First-principles data

[r2SCAN meta-GGA] C_Si–H complex near the interface between SiO2 and the polar faces of 4H-SiC, 1.4 Å into the 4H-SiC from interface 2, the C face, (000-1), of 4H-SiC against SiO2 (remark: one site in one model; not checked against measurements): binding energy with respect to atomic H (positive = exothermic binding), q = +1 → +1 = 3.32 eV, binding energy with respect to atomic H (positive = exothermic binding), q = 0 → 0 = 1.81 eV, binding energy with respect to atomic H (positive = exothermic binding), q = -1 → -1 = 2.50 eV, binding energy with respect to free atomic hydrogen for a mid-gap Fermi level in 4H-SiC (positive means favourable) = 1.81 eV, energy released on binding a free H atom with the Fermi level at the bottom of the 4H-SiC conduction band = 2.10 eV